Simulation summary

Task: estimate the hybrid DFT (HSE06) result for the point defect Bi(Cu) in L11 PtCu (R-3m, #166) (substituted fraction x = 1/16).
Answer: substitution energy E_sub 0.57 eV

Task: estimate the LAK result for Hf substituting for Al in B2 RuAl (Pm-3m) (1 in 16) (remark: doubtful: it includes the strain energy of another functional's geometry).
Answer: substitution energy E_sub -0.45 eV

Task: estimate the hybrid DFT (HSE06) result for the point defect Cl(N) in wurtzite BN (substituted fraction x = 1/36) (remark: doubtful: it includes the strain energy of another functional's geometry).
Answer: substitution energy E_sub 14.14 eV

Task: estimate the DFT (PBEsol) result for Ta substituting for Hf (site 3 of 3) in Hf5Ti2C7 (P-1) (1 in 10).
Answer: substitution energy E_sub 0.18 eV